DFT results

SnIn3Cl5 (Pc, No. 7); TASK; computed E_g 3.27 eV
LuHSe (P-6m2, No. 187); HSE06; computed E_g 2.16 eV
ThRb2F6 (P-62m, No. 189); HSE06; computed E_g 8.72 eV
CuCeAs2 (P4/nmm, No. 129); r2SCAN; computed E_g 0.00 eV
thorium nitride iodide (P4/nmm, No. 129); DD-r2SCANH with spin-orbit coupling; computed E_g 4.05 eV
Pd3Ca (Pm-3m, No. 221); PBE; computed E_g 0.00 eV
CuCaN (P42/mmc, No. 131); r2SCAN+rVV10; computed E_g 0.45 eV
Li2ThTe3 (C2/m); HSE06; computed E_g 1.85 eV